Simulation summary

* AlN(0001) having three Al–NH2 and one Al–NH3 per four top-layer Al atoms, with 9.0 Al–NH2 per nm² then converted to Al–Br, reaction NH2(surface) + HBr(g) → Br(surface) + NH3(g), simulation cell with a 1.00 nm² cross-section parallel to the surface: RPBE//r²SCAN+rVV10 (remark: not checked against measurements; a rebuilt layer, which a real surface needn't reach; the polar slab has an unscreened field) mean differential reaction energy over the range from zero to this coverage -0.52 eV, mean reaction energy between 6.0 nm⁻² and this coverage -0.29 eV